At the rev-vdW-DF2 level, Nb substituting for Hf in Sc3HfPd4 (space group R-3m) (1 in 4) shows a density of states within about 0.4 eV of the Fermi energy of 0.838 states/eV per atom.
At the r2SCAN+SOC level, neutral V_As (site 2 of 2) in ordered Ta0.25Nb0.75As0.5P0.5 (space group No. 5) (32-atom cell) shows a density of states within about 0.4 eV of the Fermi energy of 0.346 states/eV per atom.
According to HSE12s, Nb3Rh (space group No. 223) has a density of states within about 0.4 eV of the Fermi energy of 0.546 states/eV per atom.
According to LDA, Zn substituting for Al in In3AlAsSb3 (space group P3m1) (1 in 4) has a density of states within about 0.4 eV of the Fermi energy of 0.165 states/eV per atom.
At the HSE06 level, Pb_Au in Au3Cu (space group No. 221) (1 in 24) shows a density of states within about 0.4 eV of the Fermi energy of 0.254 states/eV per atom.
At the BEEF-vdW level, Mn3ZnC (space group No. 221) shows a density of states within about 0.4 eV of the Fermi energy of 0.806 states/eV per atom, a spin polarization P close to the Fermi level of -30.17 % and a max. atomic spin moment ms of 2.552 μB. When Mn3ZnC (Pm-3m) is measured, the ordered moment is 1.6 μB (cubic, for Mn, ferromagnetic cubic phase, between 233 K and 380 K).
According to HSE12, ZrSn3S5BrTe2 (space group No. 8) (far pair) has a density of states within about 0.4 eV of the Fermi energy of 0.201 states/eV per atom.
According to PBEsol, neutral v_Ru in V2Ru3Ir3 (space group No. 187) (24-atom cell) has a density of states within about 0.4 eV of the Fermi energy of 0.970 states/eV per atom.
At the PBEsol level, PdSi2P3 (space group Imm2) shows a density of states within about 0.4 eV of the Fermi energy of 0.154 states/eV per atom.
At the r²SCAN level, Ti_In in α′-Ag3In (1 in 8) shows a density of states within about 0.4 eV of the Fermi energy of 0.333 states/eV per atom.
According to PBEsol, Mg_Ag in Pt6AgIn (space group No. 123) (1 in 4) has a density of states within about 0.4 eV of the Fermi energy of 0.812 states/eV per atom.
According to TPSS, BaLaPd2As2 (space group No. 164) has a density of states within about 0.4 eV of the Fermi energy of 0.344 states/eV per atom.
At the HSE06 level, Sn_Al (site 5 of 5) in La2AuAl7 (space group No. 21) (1 in 21) shows a density of states within about 0.4 eV of the Fermi energy of 0.324 states/eV per atom.
According to r²SCAN, Zr_Ti (14-fold site) in Ti10Sn7 (space group No. 162) (1 in 20) has a density of states within about 0.4 eV of the Fermi energy of 0.818 states/eV per atom.
At the MS2 level, S substituting for B in Mn2B (space group I4/mcm) (1 in 8) shows a density of states within about 0.4 eV of the Fermi energy of 1.026 states/eV per atom.
At the r2SCAN+SOC level, Cd_In (site 2 of 2) in Ti12AgIn3 (space group No. 123) (1 in 6) shows a density of states within about 0.4 eV of the Fermi energy of 1.257 states/eV per atom.
According to HSE12s, ordered InP0.875As0.125 (space group No. 47) has a density of states within about 0.4 eV of the Fermi energy of 0.371 states/eV per atom.
According to PBEsol, neutral V_Au (10-fold site) in Au7GaSn2Sb2 (space group No. 139) (24-atom cell) has a density of states within about 0.4 eV of the Fermi energy of 0.438 states/eV per atom.
According to PBEsol, neutral Cr_Al (next to 8 Al, 2 Cr and 2 Ti) in TiCrAl6 (space group No. 123) (32-atom cell) has a density of states within about 0.4 eV of the Fermi energy of 0.567 states/eV per atom, a spin polarization P close to the Fermi level of 10.02 %, a net spin magnetic moment per cell of 6.936 μB and a max. atomic spin moment ms of 1.728 μB.
At the PBEsol level, Na_Si in Heusler MnFe2Si (1 in 8) shows a density of states within about 0.4 eV of the Fermi energy of 0.797 states/eV per atom, a spin polarization P close to the Fermi level of 78.77 %, a net spin magnetic moment per cell of 21 μB and a max. atomic spin moment ms of 2.455 μB.
At the r2SCAN+rVV10 level, Cd_Al (12-fold site) in G-phase Ti6Ni7Al16 (1 in 16) shows a density of states within about 0.4 eV of the Fermi energy of 0.399 states/eV per atom.
According to PBEsol, Ru substituting for Ir in Sr2IrCoSi2 (space group P-4m2) (1 in 4) has a density of states within about 0.4 eV of the Fermi energy of 0.563 states/eV per atom.
At the HISS level, 4Hb-TaS2 (space group P63/mmc) shows a density of states within about 0.4 eV of the Fermi energy of 0.419 states/eV per atom.
At the TM level, Hg substituting for Au in Mg2PdAu4Zn (space group P4/mmm) (1 in 16) shows a density of states within about 0.4 eV of the Fermi energy of 0.304 states/eV per atom.
According to N12, CuCd6InO8 (space group P-42m) has a density of states within about 0.4 eV of the Fermi energy of 0.301 states/eV per atom, a spin polarization P close to the Fermi level of -26.16 % and a max. atomic spin moment ms of 0.210 μB.
According to HSE06, Al8C3N4 (space group No. 166) has a density of states within about 0.4 eV of the Fermi energy of 0.073 states/eV per atom.
According to vdW-DF3-opt1, 4H-Ag has a density of states within about 0.4 eV of the Fermi energy of 0.270 states/eV per atom.
At the r2SCAN+SOC level, neutral V_Pt (site 1 of 5) in NbMoPt14 (space group No. 123) (32-atom cell) shows a density of states within about 0.4 eV of the Fermi energy of 0.909 states/eV per atom.
At the HSE06 level, neutral V_Al (site 2 of 3) in ordered Ga0.25Al0.75P0.25Sb0.75 (space group No. 160) (32-atom cell) shows a density of states within about 0.4 eV of the Fermi energy of 0.201 states/eV per atom.
At the BEEF-vdW level, Sb_Sn in La4Sn3 (space group No. 220) (1 in 12) shows a density of states within about 0.4 eV of the Fermi energy of 0.787 states/eV per atom.
At the PBEsol level, Sr2Zn5Ge3 (space group Cmm2) shows a density of states within about 0.4 eV of the Fermi energy of 0.261 states/eV per atom.
According to HSE06, NaAuGe (space group No. 44) has a density of states within about 0.4 eV of the Fermi energy of 0.236 states/eV per atom.